Calculated properties

r²SCAN gives rhombohedral Ag3 Au1 O2 (space group R-3m, #166) a hole eff. mass (directional harmonic avg.) of 0.484 m_e.

r²SCAN gives monoclinic As4 Cd1 Hg1 Sr4 (space group Cm, #8) a hole eff. mass (directional harmonic avg.) of 0.253 m_e, a highest Gamma-point phonon wavenumber of the calculated cell of 178.0 1/cm and an enthalpy of mixing ΔH_mix from the Cmc21 end members Sr2CdAs2 and Sr2HgAs2 of 0.022 meV per atom.